Computed values

| Compound | System | Theory | Stretched Cu-N bond length in the TS geometry (bond breaking) [Å] | ν_imag of the transition state (magnitude, slab frozen) [cm^-1] | q_Bader(ads) at the TS [e] | ΔZPE‡ (forward) [eV] |
|---|---|---|---|---|---|---|
| the reaction Cu(dmap)* → Cu* + dmap* on Cu(111) | dmap: 1-dimethylamino-2-propoxide | rev-vdW-DF2 | 3.01 | 22 | -0.52 | -0.06 |